fluorinated monoclinic HfO2(-111) surface with 18.3 F atoms per nm², one impact of a neutral 50 eV Ar atom, at normal incidence, aiming point 0.1 Å from the highest-lying atom (F), impact line 0.08 Å from F 1.8 Å higher than the top and 0.69 Å from Hf at the top, slab temperature 0 K, depths taken below the host's highest atom, negative above it; r2SCAN molecular dynamics (remark: one trajectory, not a mean); increase in potential energy at t = 0.8 fs 0.00 eV; increase in potential energy at t = 5 fs 0.15 eV; increase in potential energy at t = 9.2 fs 2.14 eV; increase in potential energy at t = 13.7 fs 13.83 eV; increase in potential energy at t = 17.1 fs 22.82 eV; increase in potential energy at t = 22.4 fs 26.26 eV